[SOGGA11] Ca4BiSb3O14 in #12: mixing energy relative to Ca2Bi2O7 and Ca2Sb2O7 in the Imma structure = 8.271 meV atom⁻¹
[SOGGA11] Ca2BiSbO7 in #74: mixing energy relative to Ca2Bi2O7 and Ca2Sb2O7 in the Imma structure = 16.02 meV atom⁻¹